First-principles data

[ωB97M-V with measured sublimation enthalpies] the reaction Mo(CH2CHCH2)4(g) + 6 N2H4(g) → Mo(s) + 12 HCN(g) + 16 H2(g) (remark: this method missed its lab check): reaction enthalpy ΔH at T = 298 K = 8.40 eV
[CCSD(T) with measured sublimation enthalpies] the reaction Ru(tmm)(CO)3(g) + 4 HCOOH(g) → Ru(s) + 11 CO(g) + 7 H2(g), tmm: trimethylenemethane: reaction enthalpy ΔH at T = 298 K = 6.95 eV
[CCSD(T) with measured sublimation enthalpies] reaction Rh(C2H4)2Cp(g) + 1/2 H2(g) → Rh(s) + CpH(g) + 2 C2H4(g): reaction enthalpy ΔH at T = 298 K = 0.20 eV
[ωB97M(2) with measured sublimation enthalpies] reaction Ir(acac)(CO)2(g) + 27/2 H2O2(g) → Ir(s) + 7 CO2(g) + 17 H2O(g), acac: acetylacetonate (remark: the same calculation in ωB97M-V missed its lab check): reaction enthalpy ΔH at T = 298 K = -44.73 eV